Simulation summary

| Compound | Space group | Functional | Average nearest-neighbor distance at the 6-coordinate Zr site [Å] |
|---|---|---|---|
| Zr5Nb2N7 | C2/m | PBE | 2.276 |
| HfZr4N5 (hafnium zirconium nitride) | C2/m, No. 12 | PBEsol | 2.280 |
| Zr5SnN6 (zirconium tin nitride) | C2/m, No. 12 | PBEsol | 2.299 |
| Zr4S5Se3 | Cm, No. 8 | PBEsol | 2.599 |
| HfZrN2 (hafnium zirconium nitride) | C2, No. 5 | r²SCAN | 2.299 |
| HfZrSi2O8 | P2, No. 3 | r²SCAN | 2.073 |
| SnZrS2Se2 | P2/m | PBE+D3(BJ) | 2.656 |